First-principles data

pair of neutral Ti and Pb atoms in vacuum, lowest-energy electronic solution found, vs. two non-interacting atoms | scalar-relativistic ωB97M-V (remark: not checked against measurements) | interaction energy (0.7 Å apart): 770.9 eV | interaction energy (0.8 Å apart): 464.8 eV | interaction energy (0.9 Å apart): 293.2 eV
amorphous In-Ga-Zn-O (In:Ga:Zn = 3:1:1), O atom (bonded to 1 Ga and 2 Zn; 3.08 Å from the defect) at an O vacancy holding one H (charge +1; as H on metal; the missing O was bonded to 2 In and 1 Zn; nearest metals In at 1.9 Å, In at 2.2 Å, Zn at 3.0 Å, Ga at 3.2 Å and In at 3.7 Å) | r2SCAN (remark: not checked against measurements; a learned potential made the glass; includes a lasting rearrangement of the glass; without the cell's charged background, about 0.2 eV higher per unit of positive charge; with the core hole its sign may differ) | initial-state O 1s binding-energy shift (relative to its element's mean in the defect-free film): 0.11 eV | initial-state O 1s binding-energy shift (relative to the same atom without the defect): 0.23 eV
CoSi2 [Fm-3m], Al migration by the interstitial mechanism | r2SCAN | Bader charge of Al (at the transition state): 2.14 e | magnetic moment of Al (at the transition state): 0.0 μB | relaxation volume (at the transition state): 16.9 Å³ | shortest Al-Si distance (at the transition state): 2.35 Å | shortest Al-Co distance (at the transition state): 2.66 Å
AlMe2Cl adsorbed on α-cristobalite SiO2(101) with 4.9 Cl per nm², coverage 0.61 per nm², reacted: split into AlCH3Cl2 (with Cl from the surface, on Cl) and CH3 (on Si), 1 Al-C bond opened | rev-vdW-DF2//r2SCAN+rVV10 (remark: not checked against measurements; counts from the monomer, though the vapour can be largely dimers; other products may be lower) | reactive adsorption energy from the gas (negative if exothermic): -1.24 eV
a-HfO2 with an OH site density of 6.7 sites/nm², reaction O-H* + HfCl4 → O-HfCl3* + HCl at a full inhibitor layer of acetic acid (bound by AcOH + OH* → C2H3O2* + H2O; 6.7 per nm²), less one molecule per cell,, simulation cell cross-section 1.19 nm² | r2SCAN+rVV10 (remark: not checked against measurements; from a constrained structure, not a true saddle; one patch of a glass that a learned potential made) | transition-state energy (relative to the separated reactants): -0.18 eV | activation barrier (from the adsorbed state): 1.46 eV | shift of the transition-state energy by the inhibitor (inhibited less uninhibited surface, each at its best site): 1.46 eV
gas-phase dissociation Ir(CO)(CNMe)⁻ → Ir(CO)⁻ + CNMe, CNMe: methyl isocyanide | ωB97M-V//ωB97X-D3(BJ) (remark: not checked against measurements; unsure, as CCSD(T) disagrees; includes a large, rough spin-orbit shift) | dissociation energy at 0 K: 2.43 eV
MgO [Fm-3m], N on O's site, with the pure elements as reservoirs | r2SCAN with HSE06 band edges (remark: not checked against measurements) | formation energy with Fermi level in mid gap: 5.42 eV | most stable charge with Fermi level in mid gap: -1 e
oxo-transfer reaction MoO3 + CO → MoO2 + CO2 in the gas phase | ωB97X-D3(BJ) | Hirshfeld charge on the Mo in the first product: 0.78 e | C-O distance (new bond in the second product): 1.16 Å | C-O Mayer bond order (new bond in the second product): 2.11 | Hirshfeld charge on the C in the second product: 0.35 e
CaAu2 [Imma], r2SCAN-optimized geometry with lattice parameters a < b < c | r2SCAN+SOC + Boltzmann transport with a constant mean free path (remark: the same calculation in r2SCAN missed its lab check) | apparent carrier density from the size of the mean Hall coefficient at 295 K: 1.67 ×10²² cm⁻³ | Hall mobility at 295 K per nm of mean free path: 2.32 cm²/(V s)
GaN(0001) with a full mixed monolayer on the first-layer Ga atoms (75% NH2, 25% NH3), band of the N-H stretch of hydrogen-bonded NH3 bonded to Ga (the 3rd highest in wavenumber of 3 such; 3 modes per cell), supercell cross-section 1.0 nm² | rev-vdW-DF2 (remark: not checked against measurements; the slab has an unscreened polarization field) | infrared intensity (per cell, field normal to the surface): 1.6 km/mol
otherwise H-covered Si(110), band of the Si-H stretch of SiH bonded to three Si (2 modes per cell) at the reacting site after the step Si2H6(g) → SiH3* + SiH3* (at two bonded surface atoms (bare Ge and bare Ge)), 1.3 nm² cell | rev-vdW-DF2 (remark: the product may have lower forms) | harmonic wavenumber (intensity-weighted mean): 2088 cm-1
amorphous InGaZnO4 of low density (4.75 g/cm³), In atom (bonded to 5 O; 3.41 Å from the defect) at interstitial H (charge -1; as H on metal; nearest metals Ga at 1.6 Å, In at 2.6 Å, Zn at 2.7 Å, In at 3.4 Å and Ga at 3.6 Å) | r2SCAN (remark: such values missed their lab check, which had only other elements; a learned potential made the glass; usually not the lowest form at this charge) | quadrupole coupling C_Q of ¹¹⁵In: 281 MHz | field-gradient asymmetry η: 0.17
Sr-doped polar orthorhombic Hf0.5Zr0.5O2 (Pca2₁) with Sr on 3.12% of cation sites and charge-compensating vacancies on 1.56% of O sites, no applied stress, one quasirandom Zr16Hf15SrO63 supercell, single-domain homogeneous reversal by way of the T phase (P4_2/nmc) | HSE06 on r2SCAN+rVV10 geometries | calculated band gap (at the transition state): 5.42 eV
bixbyite In2O3 [Ia-3], interstitial F | r2SCAN with HSE06 band edges + a polaron self-interaction correction (remark: a lower state may be missing; the host's gap may be too narrow) | transition level above valence band (0/-1): 1.12 eV | transition level below conduction band (0/-1): 1.49 eV
single O_Ir defect on a site 4.6 Å under the stepped (211) surface of Ir, O displaced from the lattice site after relaxation | BEEF-vdW on rescaled rev-vdW-DF2 geometries (remark: the same calculation in rev-vdW-DF2 missed its lab check on pure metals) | substitution energy (O taken from gaseous H2O minus H2, Ir returned to solid Ir): 4.20 eV
scission of surface-bound SiBr(CH3)3 into surface-bound SiBr(CH3)2 and CH3 on Mo(110) | optB88-vdW//rev-vdW-DF2 (remark: the same calculation in rev-vdW-DF2 missed its lab check; the path may rise further; only an estimate, as no saddle converged; further bonds break past the saddle; the top lies below the separated reactants or products) | activation barrier from the adsorbed reactant: 0.36 eV | energy of the transition state relative to the gas-phase reactant: -0.52 eV
Al2O3 (amorphous, 7.2 surface OH per nm²), F atom (bonded to Hf, and to Al of the surface) of intact adsorbed HfF4, θ = 0.90 nm⁻² | r2SCAN+rVV10 (remark: one small patch, and a learned potential made the glass; the surface is metastable, as it has a lower form; a bond of the surface opens) | bond length F-Hf: 2.20 Å | bond length F-Al (to the surface): 1.81 Å | height above the adsorbate-free surface's top heavy atom: -0.2 Å
4H-SiC, Ni_i center, N↑ − N↓ equivalent to 1 μB at q = +1 and 0 μB at q = 0 | DD-r2SCAN (remark: such barriers missed their lab check, and real ones can be far lower) | Marcus capture barrier (hole capture at charge 0): 0.10 eV
amorphous Al2O3 film on SnO(001), model's 21 Al atoms bonded to five O in the amorphous Al2O3 in a stack | PBEsol on HSE06+D3(BJ) geometries (remark: atoms' shifts narrowly missed their lab check; one small model of the interface; the frozen core made Al's shifts 12% off in test molecules) | mean initial-state Al 2p binding-energy shift (relative to the mean line inside the amorphous Al2O3): 0.11 eV | lowest initial-state Al 2p binding-energy shift (relative to the mean line inside the amorphous Al2O3): -0.73 eV | highest initial-state Al 2p binding-energy shift (relative to the mean line inside the amorphous Al2O3): 0.93 eV
2×1-reconstructed clean Ge(001), reaction SbH3(g) → SbH2* + H* (dissociative adsorption) at neighbouring atoms of two dimers in one row (bare Ge and bare Ge), periodic surface cell, 2.56 nm² | HSE06-D3(BJ)//r2SCAN+rVV10 (remark: not checked against measurements) | adsorption energy before reaction (negative if bound): -1.03 eV | reaction energy (from the separated reactants to the product): -1.85 eV
gaseous Ni(MeCp), name: (methylcyclopentadienyl)nickel | ωB97M-V//ωB97X-D3(BJ) (remark: a ground state's spin is unsure) | change in the cation's energy on relaxing from the neutral's geometry: -0.04 eV | change in the anion's energy on relaxing from the neutral's geometry: -0.04 eV
amorphous In-Ga-Zn oxide (In:Ga:Zn = 3:2:1), H atom (neighbours Ga at 1.91 Å (which has 4 O), In at 2.43 Å (4 O); nearest O at 2.13 and 2.41 Å) with the most spin in its sphere at interstitial H (charge 0; as H on metal; nearest metals Ga at 1.9 Å, In at 2.4 Å, In at 2.5 Å, In at 2.6 Å and Ga at 2.9 Å) | LAK on r2SCAN geometries (remark: a learned potential made the glass; this form is never the stable one in HSE06) | net s spin on the atom (in its PAW sphere): 0.273 electrons
the gas-phase reaction GaF3(thf) → GaF3 + THF, thf: tetrahydrofuran | CCSD(T)//PBE0-D3(BJ) | bond dissociation enthalpy at 298 K: 141.4 kJ/mol
monoclinic (P21/c) Hf0.5Zr0.5O2 with S on 6.25% of the anion sites, stress-free, one quasi-random Hf16Zr16O60S4 cell | r2SCAN+rVV10 | density: 7.954 g/cm³ | effective polar phonon frequency: 324 cm-1